DFT results

Crystal; System; Functional; Remark; Zinc 2p core-level binding energy minus its mean value in the film without defects [eV]
amorphous gallium-zinc oxide (1:5 Ga:Zn); "Zn atom (with a share of the trapped electrons; neighbours O at 1.96, 1.99 and 2.07 Å; nearest metal Zn at 2.43 Å; 3.03 Å from the defect) at interstitial H (charge -1; as a hydroxyl; nearest metals Zn at 2.2 Å, Zn at 2.4 Å, Zn at 2.4 Å, Zn at 2.4 Å and Zn at 2.8 Å)"; HSE06 ΔSCF on r2SCAN geometries; "not checked against measurements; a learned potential made the glass; it may ionize in a larger cell; metals trap two of the electrons, and in HSE06 such forms are almost never as stable as charge +1; includes a lasting rearrangement of the glass; without the cell's charged background, about 0.2 eV higher per unit of positive charge"; -0.75
amorphous indium-zinc oxide (1:2 In:Zn); "Zn atom (neighbours O at 1.98, 1.99, 2.17 and 2.20 Å; H at 1.67 Å; nearest metal Zn at 2.92 Å; 1.67 Å from the defect) at interstitial H (charge -1; as H on metal; nearest metals Zn at 1.7 Å, Zn at 2.0 Å, In at 2.0 Å, In at 2.8 Å and Zn at 3.3 Å)"; LAK ΔSCF on r2SCAN geometries; "not checked against measurements; a learned potential made the glass; it may ionize in a larger cell; usually not the lowest form at this charge; without the cell's charged background, about 0.2 eV higher per unit of positive charge"; -0.28
amorphous indium-zinc oxide (1:3 In:Zn); "Zn atom (with a share of the trapped electrons; neighbours O at 1.92, 1.99 and 2.13 Å; nearest metal Zn at 2.39 Å; 1.83 Å from the defect) at an O vacancy with one H 3.9 Å away (charge -1; as H on metal; the missing O was bonded to 1 In and 3 Zn; the metals nearest to the vacant site are Zn at 1.5 Å, Zn at 1.7 Å, Zn at 1.8 Å, Zn at 2.6 Å and Zn at 2.9 Å)"; HSE06 ΔSCF on r2SCAN geometries; "not checked against measurements; a learned potential made the glass; metals trap two of the electrons, and in HSE06 such forms are almost never as stable as charge +1; without the cell's charged background, about 0.2 eV higher per unit of positive charge"; 0.25
amorphous In-Zn oxide (In:Zn = 1:5); "Zn atom (with a share of the trapped electrons; neighbours O at 1.87 and 2.00 Å; nearest metal Zn at 2.35 Å; 1.99 Å from the defect) at an O vacancy holding one H (charge -1; as H on metal; the missing O was bonded to 1 In and 3 Zn; nearest metals Zn at 1.9 Å, Zn at 2.0 Å, Zn at 2.1 Å, In at 2.6 Å and Zn at 3.1 Å)"; HSE06 ΔSCF on r2SCAN geometries; "not checked against measurements; a learned potential made the glass; metals trap two of the electrons, and in HSE06 such forms are almost never as stable as charge +1; without the cell's charged background, about 0.2 eV higher per unit of positive charge"; 0.51
amorphous phase of In-Ga-Zn-O with 5:1:6 cation stoichiometry; "Zn atom (neighbours O at 1.99, 2.01 and 2.12 Å; H at 1.87 Å; nearest metal Zn at 2.64 Å; 1.87 Å from the defect) at an O vacancy with one H 2.1 Å away (charge -1; as H on metal; the missing O was bonded to 2 In and 2 Zn; the metals nearest to the vacant site are In at 1.4 Å, Zn at 2.2 Å, Zn at 2.6 Å, Zn at 2.7 Å and In at 2.7 Å)"; LAK ΔSCF on r2SCAN geometries; "not checked against measurements; a learned potential made the glass; the structure isn't a minimum in HSE06; it may ionize in a larger cell; metals trap two of the electrons, and in HSE06 such forms are almost never as stable as charge +1; without the cell's charged background, about 0.2 eV higher per unit of positive charge"; 0.16
amorphous gallium-zinc oxide (1:1 Ga:Zn); "Zn atom (neighbours O at 1.93, 1.95 and 2.06 Å; H at 1.61 Å; nearest metal Zn at 2.58 Å; 1.61 Å from the defect) at an O vacancy holding two H (charge 0; as two H on metals; the missing O was bonded to 2 Ga and 1 Zn; nearest metals Ga at 1.7 Å, Ga at 2.9 Å, Ga at 3.1 Å, Zn at 3.6 Å and Ga at 3.7 Å)"; LAK ΔSCF on r2SCAN geometries; "not checked against measurements; a learned potential made the glass; includes a lasting rearrangement of the glass"; -0.06
amorphous gallium-zinc oxide (1:2 Ga:Zn); "Zn atom (neighbours O at 1.97, 2.02 and 2.03 Å; H at 1.62 Å; nearest metal Zn at 2.72 Å; 1.62 Å from the defect) at an O vacancy with one H 2.8 Å away (charge -1; as H on metal; the missing O was bonded to 3 Ga; the metals nearest to the vacant site are Ga at 1.5 Å, Ga at 1.6 Å, Ga at 2.5 Å, Zn at 3.3 Å and Zn at 3.7 Å)"; LAK ΔSCF on r2SCAN geometries; "not checked against measurements; a learned potential made the glass; metals trap two of the electrons, and in HSE06 such forms are almost never as stable as charge +1; without the cell's charged background, about 0.2 eV higher per unit of positive charge"; -0.32